Crystal & System & Functional & Remark & Segregation energy ΔE_seg from a bulk Rh substitutional site (negative if bound) [eV] \\
\hline
F at the Σ11 (113)[1-10] symmetric tilt grain boundary in fcc Rh & most stable interstitial site, one solute atom per 0.84 nm² & r²SCAN & this method missed its lab check & 0.40 \\